Calculated properties

rhombohedral V₂Mn₃Co in No. 166; DFT (PBEsol); density of states within about 0.2 eV of the Fermi level: 1.186 states/eV per atom
tetragonal HfAg₃ in No. 129; DFT (PBEsol); density of states within about 0.2 eV of the Fermi level: 0.458 states/eV per atom
rhombohedral InAl₃N₂As₂ in No. 160; DFT (r2SCAN); density of states within about 0.2 eV of the Fermi level: 0.080 states/eV per atom
cubic trititanium aluminide (Ti₃Al) in No. 223; DFT (PBEsol) (remark: doubtful); density of states within about 0.2 eV of the Fermi level: 1.321 states/eV per atom
trigonal SrLaPt₂P₂ in No. 164, biaxial ε∥ = +2%, (0001) plane; MS-PBEl; density of states within about 0.2 eV of the Fermi level: 0.216 states/eV per atom; energy relative to the unstrained cell: 13.69 meV/atom; mean in-plane stress, positive in tension: 4.989 GPa
tetragonal Mn₂NiSi in No. 139; vdW-DF; density of states within about 0.2 eV of the Fermi level: 0.750 states/eV per atom; spin polarisation near the Fermi level: 30.49 %; largest spin moment on one atom: 2.616 μB
tetragonal Re₂Ir₃Zn in No. 123; DFT (r2SCAN); density of states within about 0.2 eV of the Fermi level: 0.647 states/eV per atom
hexagonal FeNi₇ in No. 187; DFT-LDA; density of states within about 0.2 eV of the Fermi level: 1.377 states/eV per atom; spin polarisation near the Fermi level: -74.96 %; shear modulus (Hill average): 98.18 GPa; Young's modulus (Hill average): 260.5 GPa; elastic constant C11: 402.0 GPa; elastic constant C12: 189.0 GPa
trigonal Sr₆IrO in No. 162, under uniaxial strain of +1.6% in the [0001] direction; r2SCAN+SOC; density of states within about 0.2 eV of the Fermi level: 0.647 states/eV per atom; energy relative to the unstrained cell: 1.986 meV/atom; uniaxial stress, positive in tension: 0.938 GPa
Li2NbF6 in P-31m; SCAN+rVV10; density of states within about 0.2 eV of the Fermi level: 1.442 states/eV per atom
orthorhombic V₅Ge in No. 65, biaxial ε∥ = +1.5%, (100) plane; DFT-LDA; density of states within about 0.2 eV of the Fermi level: 1.004 states/eV per atom
tetragonal HfCrIr₆ in No. 123; DFT (r2SCAN); density of states within about 0.2 eV of the Fermi level: 0.703 states/eV per atom; spin polarisation near the Fermi level: 25.83 %; largest spin moment on one atom: 2.255 μB
tetragonal CaScAl₆ in No. 123; WC; density of states within about 0.2 eV of the Fermi level: 0.355 states/eV per atom
tetragonal ZrRu₅Si₄ in No. 123; hybrid DFT (HSE06); density of states within about 0.2 eV of the Fermi level: 0.272 states/eV per atom
Ru3NiAl4 in Cmmm, -0.8% uniaxial strain along [001]; DFT (r2SCAN); density of states within about 0.2 eV of the Fermi level: 0.486 states/eV per atom; energy relative to the unstrained cell: 0.745 meV/atom; uniaxial stress, positive in tension: -2.184 GPa
PuIn2 in Fd-3m; WC (remark: doubtful: the average over energy may be far from the value at the Fermi level itself, and can even change the other way); density of states within about 0.2 eV of the Fermi level: 2.423 states/eV per atom
TiNi6Ge in P4/mmm; DFT (r2SCAN); density of states within about 0.2 eV of the Fermi level: 0.455 states/eV per atom; shear modulus (Hill average): 100.1 GPa; Young's modulus (Hill average): 259.7 GPa; elastic constant C11: 306.6 GPa; elastic constant C12: 165.1 GPa; elastic constant C13: 171.8 GPa
Mn6FeGaO2 in Fm-3m; DFT (r2SCAN); density of states within about 0.2 eV of the Fermi level: 0.445 states/eV per atom; spin polarisation near the Fermi level: -43.55 %; largest spin moment on one atom: 3.568 μB
cubic V₇Cu in No. 229; DFT-LDA; density of states within about 0.2 eV of the Fermi level: 1.285 states/eV per atom
orthorhombic Hf₂ZnAl in No. 47; SOGGA; density of states within about 0.2 eV of the Fermi level: 0.690 states/eV per atom; mean Fermi velocity: 3.551 10⁵ m/s
cubic zinc diselenide (ZnSe₂) in No. 225; DFT (PBEsol); density of states within about 0.2 eV of the Fermi level: 0.550 states/eV per atom; mean Fermi velocity: 9.325 10⁵ m/s
monoclinic PtPd₅ in No. 12; LDA (VWN); density of states within about 0.2 eV of the Fermi level: 2.121 states/eV per atom
cubic MgIrRhAl in No. 216; DFT (r2SCAN); density of states within about 0.2 eV of the Fermi level: 0.242 states/eV per atom; mean Fermi velocity: 10.13 10⁵ m/s
tetragonal Sr₂MgPd₄Sb₃ in No. 115; SCAN; density of states within about 0.2 eV of the Fermi level: 0.396 states/eV per atom
orthorhombic W₄Ir₂PtAg in No. 25, biaxial ε∥ = +0.5%, (001) plane; DFT (PBEsol); density of states within about 0.2 eV of the Fermi level: 0.533 states/eV per atom; energy relative to the unstrained cell: 1.421 meV/atom; mean in-plane stress, positive in tension: 3.184 GPa
trigonal Zr₂VS₄Se₂ in No. 156, at p = 6 GPa; r2SCAN+D3(BJ); density of states within about 0.2 eV of the Fermi level: 0.275 states/eV per atom; spin polarisation near the Fermi level: 3.09 %; largest spin moment on one atom: 1.130 μB
monoclinic TiSb₃P in No. 6, uniaxial [010] strain of +3%, laterally clamped; r2SCAN+SOC; density of states within about 0.2 eV of the Fermi level: 0.631 states/eV per atom
Ba2CoAuN in P4/mmm, -1% biaxial strain in the (001) plane; DFT (PBEsol); density of states within about 0.2 eV of the Fermi level: 0.447 states/eV per atom; energy relative to the unstrained cell: 2.165 meV/atom; mean in-plane stress, positive in tension: -1.487 GPa
orthorhombic TiW₂Al₆ in No. 21, at p = 6 GPa; DFT-LDA; density of states within about 0.2 eV of the Fermi level: 0.786 states/eV per atom
orthorhombic B₃N in No. 65; optPBE-vdW; density of states within about 0.2 eV of the Fermi level: 0.130 states/eV per atom
monoclinic IrNiCu₂ in No. 12, biaxial ε∥ = +2%, (100) plane; vdW-DF-cx; density of states within about 0.2 eV of the Fermi level: 1.098 states/eV per atom; mean Fermi velocity: 2.614 10⁵ m/s
GeSiC in I41md; TASK; density of states within about 0.2 eV of the Fermi level: 0.071 states/eV per atom